First-principles data

When a H_i-P_Si pair in 3C-silicon carbide [F-43m, No. 216] (3C structure, defect charge +1, electron spin 1/2, nearly C3v-symmetric) is calculated with PBEsol on HSE06 geometries (remark: this charge is never the stable one), the total carbon spin population is 0.33 electrons, the total hydrogen spin population is 0.04 electrons, the total phosphorus spin population is 0.28 electrons and the total silicon spin population is 0.35 electrons.
When Hg on C's site in C [Fd-3m] (charge -1, spin 1/2, about C3v symmetry) is calculated with PBEsol on HSE06 geometries (remark: a mean over unlike nuclei or directions), the total carbon spin population is 0.84 electrons and the total mercury spin population is 0.16 electrons.